Computed values

Q: What does DFT-HSE06 give for a neutral Zn_{Ga} center in RuPdZnGa [F-43m, no. 216] (32-atom supercell, referenced to the pure elements) (remark: doubtful: it includes the strain energy of another functional's geometry)?
A: The defect formation energy is 0.9 eV.

Q: What does SCAN+rVV10 give for a neutral V_{In} center (site 3 of 3) in In5Al2Sb7 [P1, no. 1] (42-atom supercell, referenced to the pure elements) (remark: doubtful: it includes the strain energy of another functional's geometry)?
A: The defect formation energy is 2.8 eV.

Task: estimate the SevenNet-0 (machine-learned potential) result for a neutral Mg_{Au} center (4-fold site) in Sr2MgAu3Al4 [P-4m2, no. 115] (30-atom supercell, referenced to the pure elements).
Answer: defect formation energy 1.4 eV

Q: What does DFT-PBEsol give for a neutral V_{Si} center (site 3 of 3) in Zr2RhPt3Si4 [P-4m2, no. 115] (40-atom supercell, referenced to the pure elements)?
A: The defect formation energy is 3.6 eV.

Task: estimate the DFT-r2SCAN result for a neutral V_{Li} center (6-fold site) in Li2NiO6I [R3, no. 146] (40-atom supercell, referenced to the pure elements).
Answer: defect formation energy 4.4 eV

Q: What does MACE-MPA-0 (machine-learned potential) give for a neutral Zn-on-Cd antisite in MgCdZnO3 [P63mc] (48-atom cell, from the pure elements)?
A: The defect formation energy is -1.0 eV.

Task: estimate the DFT-r2SCAN result for a neutral V_{N} center (site 2 of 4) in InGa5N4As2 [Cm, no. 8] (36-atom supercell, referenced to the pure elements).
Answer: defect formation energy 2.3 eV

Task: estimate the r2SCAN+SOC result for a neutral Ir vacancy in Mo5RuIrAl [Pmm2] (32-atom cell, from the pure elements) (remark: doubtful: it includes the strain energy of another functional's geometry).
Answer: defect formation energy 4.0 eV

Task: estimate the DFT-PBEsol result for a neutral V_{K} center in KAgSe [P4/nmm, no. 129] (24-atom supercell, referenced to the pure elements).
Answer: defect formation energy 2.1 eV

Q: What does MACE-MPA-0 (machine-learned potential) give for a neutral V_{Zn} center in Fe2ZnGa [P4/mmm, no. 123] (32-atom supercell, referenced to the pure elements)?
A: The defect formation energy is 1.2 eV.

Task: estimate the DFT-HSE06 result for a neutral V_{Y} center (site 1 of 3) in Y7Rh3 [P63mc, no. 186] (in the yttrium-rich limit, using a cell of 40 atoms) (remark: doubtful: it includes the strain energy of another functional's geometry).
Answer: defect formation energy 2.5 eV

Task: estimate the DFT-PBEsol result for a neutral V_{Sb} center in Pd3Sb2S2 [I213, no. 199] (28-atom supercell, referenced to the pure elements).
Answer: defect formation energy 1.0 eV

Q: What does DFT-HSE06 give for a neutral V_{P} center in rocksalt ScP [Fm-3m, no. 225] (in the phosphorus-rich limit, using a cell of 32 atoms) (remark: doubtful: it includes the strain energy of another functional's geometry)?
A: The defect formation energy is 3.2 eV.

Task: estimate the SCAN+rVV10 result for a neutral Sb-on-In antisite in In2Al2AsSb3 [P-4m2] (32-atom cell, from the pure elements) (remark: doubtful: it includes the strain energy of another functional's geometry).
Answer: defect formation energy 1.7 eV

Task: estimate the DFT-PBEsol result for a neutral V_{In} center (next to 10 In and 2 Mg) in MgIn7 [Fm-3m, no. 225] (in the magnesium-rich limit, using a cell of 32 atoms) (remark: doubtful).
Answer: defect formation energy 0.3 eV

Q: What does DFT-r2SCAN give for a neutral Se vacancy (7-fold site) in Cs2SrPb2Se4 [C2/m] (27-atom cell, from the pure elements)?
A: The defect formation energy is 2.8 eV.

Task: estimate the r2SCAN+rVV10 result for a neutral V_{Ba} center (7-fold site) in Ba2CdSb2 [Cmc21, no. 36] (30-atom supercell, referenced to the pure elements).
Answer: defect formation energy 4.5 eV

Task: estimate the rev-vdW-DF2 result for a neutral Sb vacancy in ScAg2Sb [P4/mmm] (32-atom cell, from the pure elements) (remark: doubtful: it includes the strain energy of another functional's geometry).
Answer: defect formation energy 2.3 eV

Q: What does DFT-r2SCAN give for a neutral V_{Se} center (site 2 of 2) in MgCd5Se2Te4 [P3m1, no. 156] (36-atom supercell, referenced to the pure elements)?
A: The defect formation energy is 3.2 eV.

Task: estimate the PET-OMat-S (machine-learned potential) result for a neutral Pt_{Rh} center in RhPt5In2 [Pbam, no. 55] (32-atom supercell, referenced to the pure elements).
Answer: defect formation energy -0.3 eV

Q: What does DFT-PBEsol give for a neutral Ir vacancy in Y2IrNi3 [R-3m] (24-atom cell, from the pure elements)?
A: The defect formation energy is 3.0 eV.

Task: estimate the r2SCAN+SOC result for a neutral V_{Ta} center in TaZnAl2 [P4/mmm, no. 123] (32-atom supercell, referenced to the pure elements).
Answer: defect formation energy -0.2 eV

Task: estimate the AM05 result for a neutral V_{Pb} center (site 2 of 4) in ordered PbS0.125Se0.875 [Pmmm, no. 47] (32-atom supercell, referenced to the pure elements) (remark: doubtful: it includes the strain energy of another functional's geometry).
Answer: defect formation energy 2.1 eV

Q: What does SevenNet-0 (machine-learned potential) give for a neutral V_{Co} center (next to 6 Al and 2 Ga) in Co6GaAl5 [Cmmm, no. 65] (36-atom supercell, referenced to the pure elements)?
A: The defect formation energy is 0.8 eV.